Task: estimate the WC result for W8Pt (I4/mmm).
Answer: density of states N(E) averaged over approximately E_F ± 0.2 eV 0.821 states/eV per atom

Q: What does DFT-LDA give for Ni2AuIn (P4/mmm)?
A: The density of states N(E) averaged over approximately E_F ± 0.2 eV is 0.321 states/eV per atom and the average electron speed at the Fermi level is 3.906 10⁵ m/s.

Task: estimate the BEEF-vdW result for TbPtP (F-43m).
Answer: density of states N(E) averaged over approximately E_F ± 0.2 eV 1.558 states/eV per atom, average electron speed at the Fermi level 0.404 10⁵ m/s, spin polarization near E_F -95.60 %, c11 121.9 GPa, c12 79.74 GPa and c44 -11.15 GPa

Q: What does HSE06 hybrid DFT give for a nanosheet of SnMgSSe (both in-plane lattice constants changed by +0.75%) (remark: doubtful)?
A: The ionisation energy is 6.19 eV.

Q: What does WC give for Mn3Pt (Pm-3n) (remark: not the ground state)?
A: The magnetic moment per atom is 0.39 Bohr magnetons per atom.

Task: estimate the DFT-LDA result for SiN2 (Pa-3) ((001) in-plane biaxial strain of +1.2%) (remark: doubtful).
Answer: m_h* (harmonic average over directions) 0.711 m0

Q: What does GW (G₀W₀@r2SCAN) give for GeIBr2 (C2/m) (at 1 GPa)?
A: The theoretical lowest direct band-gap energy E_dir is 4.553 eV.

Q: What does r2SCAN+rVV10 give for Ta3VNi2 (Fmm2)?
A: The formation enthalpy is -0.17 eV per atom.

Q: What does SevenNet-l3i5+D3(BJ) (machine-learned potential) give for C4H9PO4S (Pc)?
A: The formation enthalpy is -0.47 eV per atom.

Q: What does HSE06 hybrid DFT give for tungsten (P63/mmc)?
A: The theoretical band gap E_g is 0.00 eV.
Experiment gives W (Im-3m) a band gap of 0 eV (a metal, no gap).

Task: estimate the DFT (PBEsol) result for Ru9Pt (P-6m2) (at 5 GPa).
Answer: density of states N(E) averaged over approximately E_F ± 0.2 eV 0.835 states/eV per atom

Q: What does DFT (PBEsol) give for NpS (Fm-3m) (+2.4% biaxial strain in the (001) plane, other dimensions held)?
A: The lowest zone-center optical phonon frequency (negative if imaginary) is 276.1 cm⁻¹.

Task: estimate the DFT (PBEsol) result for FeAu12In3 (P4/mmm).
Answer: magnetic moment per atom 0.19 Bohr magnetons per atom

Task: estimate the r2SCAN+D3(BJ) result for C8H8Br4 (P21/c) (at 2 GPa) (remark: doubtful).
Answer: average electron effective mass 2.09 m0

Task: estimate the DFT (PBEsol) result for Cr4Cu2CN (Pmm2) (+1.5% [001] uniaxial strain, lateral dimensions fixed) (remark: doubtful).
Answer: mean nearest-neighbour (NN) spacing 2.044 angstrom, min. C–1NN distance 1.877 angstrom and longest C–neighbour distance in the first coordination sphere 1.977 angstrom

Q: What does r2SCAN meta-GGA give for Cu2Nb2O7 (C2/m)?
A: The formation enthalpy is -2.06 eV per atom.

Q: What does DFT (PBEsol) give for Ru3Ni (Pmm2)?
A: The volume is 12.7 Å³/atom.

Task: estimate the optB88-vdW result for dibarium nitride (R-3m).
Answer: density of states N(E) averaged over approximately E_F ± 0.2 eV 0.634 states/eV per atom and average electron speed at the Fermi level 2.765 10⁵ m/s

Task: estimate the HSE06 hybrid DFT result for MnBO3 (R-3c).
Answer: theoretical band gap E_g 0.00 eV

Task: estimate the BEEF-vdW result for CrPt4AuP (P4/mmm).
Answer: magnetic moment per atom 0.56 Bohr magnetons per atom

Q: What does DFT (PBEsol) give for VAg5 (P2/m)?
A: The magnetic moment per atom is 0.00 Bohr magnetons per atom.

Q: What does DFT (PBEsol) give for NbAu2 (P6/mmm)?
A: The density of states N(E) averaged over approximately E_F ± 0.2 eV is 0.325 states/eV per atom and the average electron speed at the Fermi level is 5.973 10⁵ m/s.

Task: estimate the DFT (PBEsol) result for Ta2Nb2VC5 (R3m) ((0001) in-plane biaxial strain of -0.75%).
Answer: volume 10.5 Å³/atom

Q: What does r2SCAN meta-GGA give for Sr2Ir2Al7Cd (P2/m)?
A: The mass density is 5.784 g/cc, the mean nearest-neighbour (NN) spacing is 2.643 angstrom, the lattice parameter a is 7.386 angstrom, the cell length b is 4.111 angstrom, the lattice parameter c is 8.162 angstrom and the angle β between the conventional lattice vectors a and c is 94.21 °.

Task: estimate the HSE06+D3(BJ) result for nickel gallium sulfide (C2/m).
Answer: maximum local spin moment 1.483 Bohr magnetons

Q: What does r2SCAN meta-GGA give for CdMnO3 (I4/mcm) (remark: not the ground state)?
A: The maximum local spin moment is 2.801 Bohr magnetons.

Q: What does DFT (PBEsol) give for Ti3AuIn2 (P4/mmm) ((001) in-plane biaxial strain of +1.5%)?
A: The volume is 18.0 Å³/atom.

Q: What does HSE06 hybrid DFT give for La4N2O3 (C2/m) (+2.4% biaxial strain in the (001) plane, other dimensions held)?
A: The mean nearest-neighbour (NN) spacing is 2.425 angstrom, the min. N–1NN distance is 2.363 angstrom and the longest N–neighbour distance in the first coordination sphere is 2.397 angstrom.

Q: What does DFT (PBEsol) give for Zr2V2B3 (C2/m) (-1% biaxial strain in the (010) plane)?
A: The volume is 13.2 Å³/atom.

Task: estimate the DFT (PBEsol) result for Ca4Zr3TiO12 (P4/mmm) (at 2 GPa).
Answer: m_h* (harmonic average over directions) 1.367 m0

Q: What does r2SCAN meta-GGA give for Mn7Os (I4/mmm)?
A: The theoretical band gap E_g is 0.00 eV.

Q: What does SevenNet-0 (machine-learned potential) give for NdSBr (P4/nmm)?
A: The lowest zone-center optical phonon frequency (negative if imaginary) is 28.32 cm⁻¹.